Sn<sub>2</sub>Ge<sub>2</sub>Se<sub>3</sub>S<sub>5</sub>, nanosheet by HSE03 (remark: doubtful) -> electron affinity 5.49 eV
HfZrGe<sub>2</sub>O<sub>8</sub> in No. 82, neutral O self-interstitial, 24 atoms/cell by LAK -> theoretical widest gap near the Fermi level 4.775 eV, theoretical gap between filled and empty levels 4.775 eV
WTiO<sub>4</sub> in No. 44, (100) surface plane, film thickness 8.0 Å by r²SCAN -> ionization energy 3.45 eV
TaNb<sub>3</sub>N<sub>4</sub> in No. 25, neutral missing Nb atom (site 1 of 3), 32 atoms/cell by LDA -> density of states within about 0.4 eV of the Fermi level 0.262 states/eV per atom
Sn<sub>3</sub>GeO<sub>4</sub> in No. 4, nanosheet, layer count 1 by PBE0@PBE (remark: doubtful) -> ionization energy 6.12 eV
In<sub>2</sub>Ga<sub>3</sub>AlAsP<sub>5</sub> in No. 1 by GFN1-xTB (tight binding) -> shear modulus (Hill average) 32.90 GPa, Young's modulus (Hill average) 85.36 GPa, highest zone-centre vibration of the computed cell 390.0 cm⁻¹, Poisson's ratio (Hill average) 0.297, Vickers hardness (empirical estimate) 4.968 GPa, longitudinal speed of sound in a polycrystal 5.250 km/s
γ-TiCu, (001) surface plane, film thickness 5.8 Å by GGA-PBEsol -> mean distance to the nearest neighbour 2.551 Å, distance between the film's outermost nuclei 4.074 Å, shortest distance between two atoms 2.509 Å
Hf<sub>2</sub>PtNiGe<sub>2</sub> in No. 160 by GGA-PBEsol -> mean electron effective mass 0.79 m_e
CdZnTe<sub>2</sub> in No. 156, (11-20) surface plane, film thickness 6.8 Å by GGA-PBE -> mean distance to the nearest neighbour 2.673 Å, distance between the film's outermost nuclei 5.002 Å, shortest distance between two atoms 2.601 Å
Si<sub>3</sub>GeC<sub>4</sub> in No. 215 by MACE-MPA-0+D3(BJ) (machine-learned potential) -> shear modulus (Hill average) 147.7 GPa, Young's modulus (Hill average) 359.2 GPa, energy of mixing from SiC and GeC in the F-43m structure 7.307 meV/atom, Poisson's ratio (Hill average) 0.216, Vickers hardness (empirical estimate) 22.30 GPa, longitudinal speed of sound in a polycrystal 10.14 km/s
Hf<sub>3</sub>TaNb<sub>2</sub>C<sub>6</sub> in No. 164, neutral missing Hf atom (site 2 of 2), 36-atom cell, chemical potentials of the pure elements by GGA-PBE -> formation energy 6.60 eV
MnTe in P-3m1, Zn substituting for Mn, under -3% of biaxial strain in the (0001) plane, 1 in 18 by GGA-PBE -> density of states within about 0.4 eV of the Fermi level 0.304 states/eV per atom, spin polarisation near the Fermi level 1.54 %, net spin moment of the cell 4.928 μB, largest spin moment on one atom 3.968 μB